We ran hybrid DFT (HSE06) on Cs₂Ce(PO₄)₂ (#164) and found that its computed energy band gap is 3.2 eV. We ran hybrid DFT (HSE06) on LiCe3(PO4)4 (P1) and found that its computed energy band gap is 0.4 eV. When Cs2SnP2 (Ibam) is calculated with hybrid DFT (HSE06), the computed energy band gap is 2.1 eV. We ran hybrid DFT (HSE06) on Pb2TiVO6 (I4mm) and found that its computed energy band gap is 3.3 eV. When AcP₅ (#11) is calculated with hybrid DFT (HSE06), the computed energy band gap is 0.5 eV. When KVCl3 (P63/mmc) is calculated with hybrid DFT (HSE06), the computed energy band gap is 4.3 eV. When Mg3Ag4Al2 (C2/m) is calculated with DFT (r2SCAN), the computed energy band gap is 0.0 eV. As measured, Nb2PdS5 (C2/m) has a band gap of 0 eV (a metal, no gap). When Nb₂PdS₅ (#12) is calculated with hybrid DFT (HSE06), the computed energy band gap is 0.0 eV.